Computed values

amorphous In-Zn oxide (In:Zn = 2:1), In atom (bonded to 5 O; to 6 O without the defect; 2.61 Å from the defect) at two interstitial H from a split H2 (charge 0; as one H on metal and a hydroxyl; the metals nearest to either H are Zn at 1.8 Å, In at 2.0 Å, Zn at 2.5 Å, In at 2.6 Å and In at 2.6 Å) / LAK on r2SCAN geometries (remark: such values missed their lab check, which had only other elements; a learned potential made the glass) / C_Q (e²qQ/h) of ¹¹⁵In 218 MHz
amorphous In-Ga mixed oxide with a molar In-to-Ga ratio of 2:1, In atom (bonded to 6 O; to 7 O without the defect; 2.16 Å from the defect) at an O vacancy (charge +2; the missing O was bonded to 2 In and 1 Ga; nearest metals Ga at 2.0 Å, In at 2.2 Å, In at 2.6 Å, In at 3.0 Å and Ga at 3.4 Å) / HSE06 on r2SCAN geometries (remark: such values missed their lab check, which had only other elements; a learned potential made the glass) / C_Q (e²qQ/h) of ¹¹⁵In -194 MHz